## TiSTe (P3m1)
r²SCAN+D3(BJ) results
volume: 23.4 Å³ per atom

## TaPt2Al5 (I4/mmm)
DFT (PBEsol) results
energy of formation: -0.59 eV per atom

## monoclinic CsNaZnS2 (C2/c), +1.5% [100] uniaxial strain
r2SCAN meta-GGA results
hole mass (harmonic mean over directions): 0.918 m_e
energy relative to the unstrained cell: 0.266 meV/atom
uniaxial stress, positive in tension: 0.245 GPa

## Mn2IrZn2PtAl2 (P-4m2)
SevenNet-0 (machine-learned potential) results
remark: doubtful: it relaxed to a cell whose proportions differ from the given one's by over 8%; without LO-TO splitting
top optical phonon: 306 cm⁻¹